Calculated properties

| compound | space group | case | theory | electron affinity χ [eV] |
|---|---|---|---|---|
| MnSb2F12 | P-1 | (011) surface, ending in F over F and F, from the bulk band edges | HSE06 | 5.58 |
| Y3BiO3 | C2/m | (100) surface, ending in O over YBi, from the bulk band edges | r2SCAN | 2.11 |
| (023)-oriented AuLaOSe surface | Cmme | terminated by Se over La, from the bulk band edges | HSE06 | 3.24 |
| (010)-oriented ordered Sr0.75Ca0.25CuO2 surface | Pmmm | terminated by Sr3CaO4 over Cu4O4, from the bulk band edges | r2SCAN | 2.68 |
| (110)-oriented CdPSbSn surface | Cc | terminated by half a plane of Sb over Cd, from the bulk band edges | r²SCAN+rVV10 | 4.37 |
| FeTiTaO6 | P42nm | (100) surface, ending in 3 O over FeTiTa, from the bulk band edges | r²SCAN+U | 5.56 |
| Ag3Sn2Ge3P6 | I-43m | (211) surface, ending in Ag over 2 Sn, P, 2 P and Ge2P4, from the bulk band edges | r2SCAN | 4.83 |
| (100)-oriented BaCu2S2 surface | Pnma | terminated by Ba over S, from the bulk band edges | HSE06 | 1.24 |